Computed values

La2AgSi [P21/m] / TM / mean density of states in a window of roughly ±0.4 eV centred on E_F 0.992 states/eV per atom
RhIrW₂ [I4/mmm], neutral V_Ir, calculated in a cell of 32 atoms / HSE06 / mean density of states in a window of roughly ±0.4 eV centred on E_F 0.441 states/eV per atom
Ga₃Pt₄Sr₂Sb [P4̄m2], neutral Sb_Ga (5-fold site), calculated in a cell of 30 atoms / r²SCAN / mean density of states in a window of roughly ±0.4 eV centred on E_F 0.390 states/eV per atom
Ga₂ZnIr₄Fe [P4/mmm], neutral Fe_Ir, calculated in a cell of 32 atoms / optPBE-vdW / mean density of states in a window of roughly ±0.4 eV centred on E_F 0.430 states/eV per atom / degree of spin polarisation around E_F -18.21 % / net spin magnetic moment per cell 17.82 μ_B / maximum atom-resolved spin moment 3.079 μ_B
Ni₃Rh₄Pt [Pmm2] / GGA-PBEsol / mean density of states in a window of roughly ±0.4 eV centred on E_F 1.590 states/eV per atom / degree of spin polarisation around E_F -9.09 % / maximum atom-resolved spin moment 0.676 μ_B
BaSbAs₂ [C2/m], Bi_Sb, substituted fraction x = 1/8 / LDA / mean density of states in a window of roughly ±0.4 eV centred on E_F 0.157 states/eV per atom
Nb3In [Pm-3n], W substituting for Nb, 1 in 24 / GGA-PBEsol / mean density of states in a window of roughly ±0.4 eV centred on E_F 1.281 states/eV per atom
CsK2OsO4 [I-4m2] / r2SCAN+D3(BJ)-ATM / mean density of states in a window of roughly ±0.4 eV centred on E_F 0.353 states/eV per atom / degree of spin polarisation around E_F 98.53 % / maximum atom-resolved spin moment 0.466 μ_B
Sr2Au3Ga4Bi [P-4m2], neutral Ga vacancy (site 2 of 3), 30-atom cell / HSE12s / mean density of states in a window of roughly ±0.4 eV centred on E_F 0.367 states/eV per atom
Au₂Ni₂Co₂Mn₂N [Fmmm] / optB88-vdW / mean density of states in a window of roughly ±0.4 eV centred on E_F 0.811 states/eV per atom / degree of spin polarisation around E_F -21.81 % / maximum atom-resolved spin moment 3.028 μ_B
Ru4Rh3Ni [P-6m2], Fe substituting for Rh (next to 6 Rh and 6 Ru), 16.7% Fe / HSE06 / mean density of states in a window of roughly ±0.4 eV centred on E_F 0.828 states/eV per atom
Ta₃B₂ [P4/mbm], Au_Ta (12-fold site), substituted fraction x = 1/18 / GAM / mean density of states in a window of roughly ±0.4 eV centred on E_F 0.290 states/eV per atom
AlIn₂Sb₃ [Pmmn], neutral Fᵢ, calculated in a cell of 24 atoms / HSE06 / mean density of states in a window of roughly ±0.4 eV centred on E_F 0.282 states/eV per atom
Ag₅Pd₂La₄ [P1̄], neutral V_Ag (site 3 of 3), calculated in a cell of 33 atoms / HSE06 / mean density of states in a window of roughly ±0.4 eV centred on E_F 0.589 states/eV per atom
SnPbS₂ [P3m1] / LDA / mean density of states in a window of roughly ±0.4 eV centred on E_F 0.098 states/eV per atom
NiB4 [R-3m], Ga substituting for B (7-fold site), 1 in 52 / HISS / mean density of states in a window of roughly ±0.4 eV centred on E_F 0.091 states/eV per atom
Ti₅Se₄ [I4/m], Na_Ti (7-fold site), with 6.67% sodium / HSE06 / mean density of states in a window of roughly ±0.4 eV centred on E_F 0.520 states/eV per atom
B2 VRu [Pm-3m], Mn substituting for V, 1 in 16 / r²SCAN / mean density of states in a window of roughly ±0.4 eV centred on E_F 0.954 states/eV per atom / degree of spin polarisation around E_F 56.05 % / net spin magnetic moment per cell 15.27 μ_B / maximum atom-resolved spin moment 3.884 μ_B
Cu₂GeTe₃ [Cm], Pd_Cu, substituted fraction x = 1/10 / r²SCAN / mean density of states in a window of roughly ±0.4 eV centred on E_F 0.259 states/eV per atom
AuPt₂CaO₆ [C2/m] / LDA / mean density of states in a window of roughly ±0.4 eV centred on E_F 0.287 states/eV per atom
Ni₂MnSc₂ [C2/m], neutral Mn_Sc, calculated in a cell of 30 atoms / GGA-PBEsol / mean density of states in a window of roughly ±0.4 eV centred on E_F 0.945 states/eV per atom / degree of spin polarisation around E_F -3.58 % / net spin magnetic moment per cell 3.955 μ_B / maximum atom-resolved spin moment 3.706 μ_B
AlCrHfC [P6̄m2], neutral V_Hf, calculated in a cell of 32 atoms / HISS / mean density of states in a window of roughly ±0.4 eV centred on E_F 0.273 states/eV per atom / degree of spin polarisation around E_F -11.06 % / net spin magnetic moment per cell 19.33 μ_B / maximum atom-resolved spin moment 2.724 μ_B
Zn₃NiZr₄ [P4/mmm], Hg_Zn (site 2 of 2), substituted fraction x = 1/12 / HSE12s (remark: doubtful: the cells may differ in a second way, such as a distortion that only some of them made, so their differences needn't come from the stated change) / mean density of states in a window of roughly ±0.4 eV centred on E_F 0.612 states/eV per atom
SnHfS₂Te₂ [P3m1] / r2SCAN+D3(BJ) / mean density of states in a window of roughly ±0.4 eV centred on E_F 0.180 states/eV per atom